{"formula": "Hf6AgSb2", "case": "(10-10)-cut slab, thickness t ≈ 13 Å (ordered-cell indices), Sc substitution at the outermost Hf sites", "xc": "HSE06", "theoretical band gap E_g [eV]": 0.00}
{"formula": "Cu2InAlS2Se2", "sg": "No. 5", "xc": "HSE06", "theoretical band gap E_g [eV]": 1.79}